{"compound": "intermetallic PdAu2Sn4", "space_group": "R-3m", "system": "+2% uniaxial strain along [0001]", "method": "DFT-PBEsol", "lowest optical phonon at the zone centre (negative if imaginary) [cm⁻¹]": 27.87}
{"compound": "potassium hydrosulfide", "space_group": "P2_1/m", "system": "-1.2% biaxial strain in the (001) plane", "method": "DFT-PBEsol", "remark": "without LO-TO splitting", "highest zone-center phonon [cm⁻¹]": 2549}
{"compound": "ordered PbSe0.2Te0.8", "space_group": "C2/m", "method": "revPBE0", "volume [Å³ per atom]": 34.2}
{"compound": "2H-gallium(II) sulfide", "system": "+0.75% uniaxial strain along [0001]", "method": "DD-r²SCANH", "calculated band gap [eV]": 2.81, "measured": "unstrained GaS (P63/mmc): band gap = 2.4 eV (approximate)"}
{"compound": "SrCsSb2As2", "space_group": "Pm", "method": "DFT-HSE06", "remark": "doubtful: it includes the strain energy of another functional's geometry", "formation energy [eV per atom]": -0.54}
{"compound": "MgSnN2", "space_group": "I-42d", "method": "PET-MAD-S 1.6 (machine-learned potential)", "lowest optical phonon at the zone centre (negative if imaginary) [cm⁻¹]": 172.3}
{"compound": "scandium indium nitride Sc2InN3", "space_group": "Immm", "method": "PET-OMAD-S (machine-learned potential)", "remark": "without LO-TO splitting", "highest zone-center phonon [cm⁻¹]": 543}
{"compound": "fcc copper", "system": "+0.5% biaxial strain in the (110) plane", "method": "GFN1-xTB (tight binding)", "energy relative to the unstrained cell [meV/atom]": 0.139, "mean in-plane stress, positive in tension [GPa]": 0.362}
{"compound": "AlB2N3", "space_group": "Imm2", "system": "+2% biaxial strain in the (010) plane", "method": "optB88-vdW", "energy relative to the unstrained cell [meV/atom]": 12.05, "mean in-plane stress, positive in tension [GPa]": 12.43}
{"compound": "ordered PbSe0.8Te0.2", "space_group": "C2/m", "method": "HISS", "remark": "doubtful", "hole mass (harmonic mean over directions) [m_e]": 0.130}
{"compound": "indium antimonide InSb2", "space_group": "P-3m1", "method": "DFT-r2SCAN", "remark": "doubtful", "phonon-limited resistivity at 300 K [μΩ cm]": 27.3}
{"compound": "CaY2InS", "space_group": "P4/mmm", "method": "BLYP+U", "density of states within about 0.2 eV of the Fermi level [states/eV per atom]": 0.476}